Simulation summary

Q: What does B2GP-PLYP-D3(BJ)//ωB97X-D3(BJ) give for the gas-phase dissociative electron attachment e⁻ + ZnEt(OH) → ZnEt + OH⁻ (remark: not checked against measurements)?
A: The thermochemical threshold energy at 0 K is 2.56 eV.

Q: What does PBE0-D3(BJ)//ωB97X-D3(BJ) give for the formation of the CuH⁺/Cl⁻ ion pair in electron collisions with free CuHCl molecules (remark: not checked against measurements)?
A: The thermochemical threshold energy at 0 K is 8.40 eV.

Task: estimate the CCSD(T)//ωB97X-D3(BJ) result for the formation of the In(NH3)⁺/H⁻ ion pair in electron collisions with free InH(NH3) molecules (remark: not checked against measurements).
Answer: thermochemical threshold energy at 0 K 6.76 eV

Task: estimate the CCSD(T)//ωB97X-D3(BJ) result for the gas-phase ion-pair formation e⁻ + La(SH)3 → La(SH)2⁺ + SH⁻ + e⁻ (remark: not checked against measurements).
Answer: thermochemical threshold energy at 0 K 7.43 eV